{"compound": "orthorhombic PtGeTe", "space_group": "Pca2₁, #29", "method": "MACE-MPA-0 (machine-learned potential)", "G_VRH [GPa]": 44.17, "VRH Young's modulus [GPa]": 116.1, "Poisson's ratio from the Hill-averaged bulk and shear moduli": 0.315, "polycrystalline P-wave velocity [km s⁻¹]": 3.975, "polycrystalline transverse sound velocity [km s⁻¹]": 2.068, "Debye temperature ΘD from the average sound velocity [K]": 249.0}
{"compound": "Sc6Al2O", "space_group": "Fm-3m", "method": "DFT-PBEsol", "unit cell dimension a [Å]": 8.753, "crystal density [g/cm^3]": 3.364, "mean NN distance [Å]": 2.375}
{"compound": "C4F4S3", "space_group": "P-1", "method": "rVV10", "lowest zone-center optical phonon frequency (negative if imaginary) [cm^-1]": 36.59}
{"compound": "Zr3GeP", "space_group": "Cmcm", "method": "DFT-PBEsol", "remark": "without LO-TO splitting", "highest optical phonon frequency at Γ [cm^-1]": 482}